- amorphous SiO2 with 1.4 free OH per nm², etch step (*O)SiF3 + HF(g) + NH3(g) → *OH + NH3(g) + SiF4(g) (HF breaking the last Si-O back bond, with NH3 as the proton's relay; once the site has reacted with 2 HF), at the Si that starts bonded to F at 1.56, F at 1.57, F at 1.58 and O at 1.59 Å, whose 1.59 Å bond breaks, 1.45 nm² cell: r2SCAN+rVV10 (remark: one patch of a glass that a learned potential made; one site of one small amorphous model; the surface is metastable, as it has a lower form) length of the new O-H bond in the product 0.96 Å